Computed values

formula & symmetry & case & method & remark & result \\
\hline
Cu$_{6}$Sn & R$\bar{3}$m, #166 & +0.75% biaxial strain in the (10-10) plane & GFN1-xTB (tight binding) & - & energy difference ΔE with respect to the unstrained lattice 0.359 meV atom⁻¹; mean in-plane normal stress in the tension-positive convention 0.461 GPa \\
Li$_{2}$Si$_{3}$O$_{7}$ & Pbcm, #57 & +0.8% uniaxial strain along [100] & r²SCAN+rVV10 & - & energy difference ΔE with respect to the unstrained lattice 0.209 meV atom⁻¹; stress along the uniaxial loading direction (positive for tension) 0.719 GPa \\
Au$_{3}$CuInBi & P3m1, #156 & on the lattice of Ni3CuInBi & r2SCAN meta-GGA & - & calculated bandgap 0.00 eV \\
GeBi$_{2}$Sb$_{2}$Se$_{7}$ & P$\bar{3}$m1, #164 & - & rVV10 & - & wavenumber of the lowest-lying optical phonon at the Brillouin zone centre (negative if imaginary) -33.33 cm⁻¹ \\
Ba2Sc2O5 & P4/mmm & at 6 GPa & HSE06 hybrid DFT & doubtful & hole effective mass (harmonic mean over directions) 1.119 m0 \\
L12 Ni$_{3}$Sn & Pm$\bar{3}$m, #221 & +1% biaxial strain in the (001) plane & MS2 & - & average v$_{F}$ 1.533 10⁵ m/s \\
H$_{2}$Zn$_{2}$O$_{3}$ & P$\bar{3}$m1, #164 & - & RPA@r²SCAN & doubtful: it includes the strain energy of another functional's geometry & ΔH$_{f}$ -1.36 eV atom⁻¹ \\
IrPt$_{2}$NiAl$_{4}$ & Cmmm, #65 & - & DFT (PBEsol) & - & volume 13.4 Å^3/atom \\